[r²SCAN] ZnC4H4O4 (C2), N substituting for C (3-fold site), 1 in 16: net spin moment of the cell = 1 μB, largest spin moment on one atom = 0.340 μB
[r²SCAN] MgCdSSe (Pmc21), Bi substituting for S, 1 in 8: net spin moment of the cell = 1 μB, largest spin moment on one atom = 0.334 μB
[GAM] ordered Cd0.375Hg0.625Te (No. 8), bismuth substituting for tellurium (BiTe) (site 6 of 8), 1/16 substitution (remark: doubtful: the moment doesn't fit the electron count, so bands are partly filled on this k-mesh): net spin moment of the cell = 0.652 μB, largest spin moment on one atom = 0.131 μB
[MS-PBEl] La4 Mn1 O1 Se6 (No. 186), sulfur substituting for selenium (SSe) (5-fold site), 1/12 substitution: net spin moment of the cell = 10 μB, largest spin moment on one atom = 4.349 μB
[r2SCAN+D3(BJ)] Be2 N3 P1 (No. 36), tin substituting for phosphorus (SnP), 1/6 substitution (remark: doubtful): net spin moment of the cell = 0.333 μB, largest spin moment on one atom = 0.045 μB
[r2SCAN+rVV10] tilasite (CaMgAsO4F), sodium substituting for calcium (NaCa), 1/4 substitution: net spin moment of the cell = 1 μB, largest spin moment on one atom = 0.408 μB
[GGA-PBEsol] tetragonal zircon BiVO4 (No. 141), cobalt substituting for bismuth (Co_Bi), doped with 12.5% cobalt: net spin moment of the cell = 4 μB, largest spin moment on one atom = 2.821 μB
[GGA-PBEsol] Bi6 Ca4 O13 (No. 6), sodium substituting for calcium (NaCa), 1/8 substitution (remark: doubtful: the moment doesn't fit the electron count, so bands are partly filled on this k-mesh): net spin moment of the cell = 0.729 μB, largest spin moment on one atom = 0.080 μB